{"compound": "W_ads on the S surface of free-standing monolayer 2H-WSSe (Janus)", "method": "r²SCAN+rVV10", "remark": "the same atoms are lower as another defect; not checked against measurements", "binding energy of the free neutral atom to the sheet (positive if bound) [eV]": 2.20}
{"compound": "V_O defect in amorphous In-Ga-Zn oxide, In/Ga/Zn = 3/1/2", "system": "EF at the CBM, referenced to ½O₂", "method": "HSE06", "remark": "a learned potential made the glass; not checked against measurements", "sample-to-sample standard deviation of the sum of the lowest formation energy and the long-range migration barrier, charge state +2 [eV]": 0.24}
{"compound": "bixbyite In2O3", "space_group": "Ia-3", "system": "S on O's site, in its lowest form at each charge", "method": "HSE06", "remark": "not checked against measurements", "lowest diagonal component of the elastic dipole tensor in its principal axes, for charge state +2 and a Fermi level at the valence band edge (positive if it swells the crystal) [eV]": 10.2, "middle principal elastic dipole moment at charge +2, Fermi level at VBM (sign convention: positive expands the crystal) [eV]": 15.0, "largest elastic dipole eigenvalue at charge +2, Fermi energy at the valence-band maximum (positive if the lattice expands) [eV]": 24.1}
{"compound": "single Cu adatom on Co(1 ML, pseudomorphic)/Ru(0001)", "method": "RPBE", "remark": "the same calculation in r2SCAN+rVV10 missed its lab check on metal adatoms; the program warned about an electronic state; the added element's arrangement is assumed", "energy of adsorption from the free atom (negative for stable adsorption) [eV]": -2.603}
{"compound": "a-InGaZnO₄", "system": "O atom (bonded to 2 In and 2 Zn; 3.55 Å from the defect) at interstitial H (charge -1; as a hydroxyl; nearest metals Ga at 2.2 Å, Ga at 2.5 Å, Ga at 2.7 Å, Zn at 2.8 Å and In at 3.0 Å)", "method": "r2SCAN", "remark": "not checked against measurements; a learned potential made the glass; metals trap two of the electrons, and in HSE06 such forms are almost never as stable as charge +1; includes a lasting rearrangement of the glass; without the cell's charged background, about 0.2 eV higher per unit of positive charge; with the core hole its sign may differ", "O 1s binding energy shift without final-state effects, relative to the O average in the defect-free film [eV]": -0.79, "defect-induced initial-state shift in the O 1s binding energy of the same atom [eV]": -0.27}
{"compound": "Br atom loss from gaseous MoOClBr to form MoOCl", "method": "B2GP-PLYP-D3(BJ)//ωB97X-D3(BJ)", "remark": "not checked against measurements", "bond dissociation energy (BDE) at 0 K [eV]": 3.88}
{"compound": "MgF2(110)", "system": "reaction MgBr* + F* + HBr(g) → MgBr2* + HF(g) at a top Mg atom (originally bonded to 5 F), 1.58 nm² cell", "method": "r²SCAN+rVV10", "remark": "not checked against measurements; a state may be metastable", "ΔE_rxn for the ligand-uptake step [eV]": 0.32}
{"compound": "the second transition state in the aqueous cleavage of the Si-O bond of Si(OH)2-O in the ring Si(OH)2O(SiH2O)2 (a cluster model of strained SiO2) by HF with H3O⁺", "system": "3 further explicit waters, etchant at 1 mol/L, its parts already together, associative path; at this point: H transfer", "method": "B3LYP-D4/C-PCM", "silicon–oxygen separation along the bond to the leaving group [Å]": 1.886, "unsigned wavenumber of the imaginary mode [cm-1]": 604}
{"compound": "Nb", "space_group": "Im-3m", "system": "W migration by the vacancy mechanism, on Nb's site, paired with a vacancy of Nb", "method": "PBEsol on r²SCAN geometries", "remark": "not checked against measurements", "activation energy for migration in three dimensions [eV]": 1.41, "energy of the highest solute–vacancy exchange transition state above the lowest-energy solute–vacancy pair [eV]": 1.41, "vacancy–solute binding energy, positive for attraction [eV]": 0.07}
{"compound": "barium-doped Hf₀.₅Zr₀.₅O₂ in the polar Pca2_1 phase, Ba on 3.12% of cation sites with compensating V_O on 1.56% of O sites", "system": "(111)-oriented film at +3% biaxial strain, single Zr₁₆Hf₁₅BaO₆₃ special quasirandom structure", "method": "PBEsol", "remark": "not checked against measurements", "cell parameter a [Å]": 5.330, "lattice constant b [Å]": 5.105, "c [Å]": 5.130}
{"compound": "cubic boron nitride", "space_group": "F-43m", "system": "Cu-for-B substitution, charge -2, no free-carrier scattering", "method": "HSE06 (partly with r²SCAN force constants) + T-matrix and Boltzmann transport", "remark": "the same calculation in r2SCAN missed its lab check on dopants that give free carriers; the defect's scattering is probably a little low; from a small supercell, whose images affect the defect strongly", "phononic thermal conductivity at 300 K with 1 × 10¹⁷ defects per cubic centimeter [W/(m K)]": 900, "300 K lattice thermal conductivity at a defect density of 1E18 cm-3 [W/(m K)]": 867, "lattice thermal conductivity (LTC) with 1 × 10^19 defects/cm^3 at T = 300 K [W/(m K)]": 719, "lattice thermal conductivity κL (300 K, 1e20 defects/cm³) [W/(m K)]": 359, "lattice thermal conductivity (LTC) with 1 × 10^21 defects/cm^3 at T = 300 K [W/(m K)]": 109}
{"compound": "VOF(OH)(H₂O)₃+ = VOF(OH)₂ + 2 H₂O + H+ (aqueous)", "method": "ωB97M-V/SMD//B3LYP-D4 with no outer waters and a literature proton hydration energy", "remark": "this method missed its lab check; the method's mean absolute error on like measurements is 4.1 log units", "pKa (25 °C)": -10.5, "ΔrG⦵(25 °C) [kJ/mol]": -60.0}
{"compound": "gaseous SiEt(NMe2)3⁺", "system": "doublet, cation of: tris(dimethylamino)(ethyl)silane", "method": "ωB97X-D3(BJ)", "Hirshfeld charge of the silicon atom [e]": 0.48, "ethyl group Hirshfeld charge q(Et) [e]": 0.01, "lowest charge on any dimethylamino ligand from Hirshfeld population analysis [e]": 0.01, "most positive Hirshfeld (stockholder) charge on a coordinated N(CH₃)₂ group [e]": 0.28, "spin population (Hirshfeld) of the silicon atom": 0.01, "ethyl ligand spin population from Hirshfeld analysis": 0.00}
{"compound": "HfO2", "space_group": "P21/c", "system": "baddeleyite structure, axes a < b < c, β = 100°, in uniaxial strain normal to (001), lateral lattice held", "method": "r2SCAN", "true stress at 9% tensile strain [GPa]": 4.39}
{"compound": "rock-salt GaN co-doped with 4.17 at.% Ca and 2.08 at.% Ta (cation basis)", "system": "zero pressure, one Ga₄₅Ca₂TaN₄₈ SQS", "method": "r²SCAN+rVV10", "remark": "this method missed its lab check", "total energy relative to the wurtzite structure [meV per formula unit]": 766.6}
{"compound": "reaction Cu(dmap)* → Cu(CH3N(CH3)CH2CH(CH2)O)* + H* on Al-terminated θ-CuAl2(001)", "system": "dmap: 1-dimethylamino-2-propoxide", "method": "r²SCAN+rVV10//rev-vdW-DF2", "remark": "this method puts whole depositions too far uphill", "energy change of the surface reaction, each species adsorbed on its own [eV]": 0.29}
{"compound": "beta-Ga2O3", "space_group": "C2/m", "system": "Ge on Ga's site next to interstitial H, in its lowest form at each charge", "method": "DD-r²SCAN", "remark": "the pair may not be bound; not checked against measurements", "lowest diagonal component of the elastic dipole tensor in its principal axes, for charge state +2 and a Fermi level at the valence band edge (positive if it swells the crystal) [eV]": -0.5, "middle principal elastic dipole moment at charge +2, Fermi level at VBM (sign convention: positive expands the crystal) [eV]": 2.1, "largest elastic dipole eigenvalue at charge +2, Fermi energy at the valence-band maximum (positive if the lattice expands) [eV]": 4.9}
{"compound": "bare anatase TiO2(101)", "system": "ordered monolayer of the alcohol C8H18O (R-OH → RO* + H*, R = octyl, H* on a surface anion), 5.17 molecules per nm², 2 per cell", "method": "r²SCAN+rVV10 on rev-vdW-DF2 geometries", "remark": "this kind of calculation missed its lab check; such changes were mostly too negative; protons moved, so the layer isn't quite the equation's product", "surface-dipole contribution to the work function change on coating (vacuum-level step, no band bending) [eV]": -1.75}
{"compound": "H-terminated 4H-SiC(000-1) with bilayer steps", "system": "reaction SiHCl(g) + H* → SiH2Cl* (insertion in a surface bond) at a surface Si atom at a step's edge, cell cross-section 2.62 nm² parallel to the surface", "method": "r²SCAN+rVV10", "remark": "not checked against measurements", "reactant adsorption energy (negative if bound) [eV]": -0.93, "energy of the product relative to the separated reactants [eV]": -2.18}
{"compound": "the gas-phase reaction Zn(NEt2)2 + HF → ZnF(NEt2) + HNEt2", "method": "PBE0-D3(BJ)", "remark": "not checked against measurements", "ΔrH(298 K) [kJ/mol]": -48.3, "reaction entropy at a temperature of 298 K and a pressure of 1 bar [J/(mol K)]": 45}
{"compound": "a Ge dangling bond (backed by three Ge) near the interface of GeO2 on Ge(001)", "system": "0.9 Å into the Ge from interface 1, total charge +1, reaction: Ge-H + H in a bond of the channel → bare Ge + H2", "method": "r²SCAN + harmonic transition-state theory", "remark": "one path at one site in one model; an end point may not be fully relaxed; more than one step, with one saddle converged; the reactants have a lower arrangement; a lower spin state wasn't relaxed; only H's modes are counted; no tunnelling; not checked against measurements", "H/D KIE for the forward step at 125 °C": 1.9, "H/D KIE for the forward step at 400 °C": 1.6}
{"compound": "first transition state in the aqueous cleavage of the Mo-O bond of MoO2(OH)-OMoO2OH (a cluster model of MoO3) by acetic acid", "system": "3 further explicit waters, etchant at 1 mol/L, a path on which the metal first binds the new group; at this point: Mo-O forms and H transfer", "method": "B3LYP-D4/C-PCM", "molybdenum–oxygen separation along the bond to the leaving group [Å]": 1.902, "unsigned wavenumber of the imaginary mode [cm-1]": 607, "Mo···O distance for the bond being formed [Å]": 2.579, "angle between the incoming and leaving groups at the reaction center [°]": 75}
{"compound": "As1 Ga1", "system": "gallium-site nickel (Ni_Ga), -1 charge state with 2 unpaired e⁻", "method": "r2SCAN", "d_Ni–As (4 nearest As) [Å]": 2.36, "longitudinal force constant ΦL(Ni–As) for the 4 As atoms nearest to Ni [eV/Å²]": 5.4}
{"compound": "methyl-terminated amorphous SiO₂ with residual OH (2.8 Si-CH₃ and 1.4 OH per nm²), a model of SiOCH", "system": "reaction O-H* + HBpin → O-B(pin)* + H2 (HBpin = pinacolborane), cell footprint 1.45 nm²", "method": "r²SCAN+rVV10", "remark": "not checked against measurements; one patch of a glass that a learned potential made; the slab may have a lower form", "E(adsorbed products) − E(separated reactants) [eV]": -1.33, "net reaction energy with reactants and products at infinite separation [eV]": -1.25, "byproduct desorption energy, E_des [eV]": 0.08}